DFT-r2SCAN predicts that AgInTeSe (space group I212121) has a volume of 31.0 Å³ per atom.
HSEsol gives WICl3 (space group C2/m) a volume of 28.6 Å³ per atom.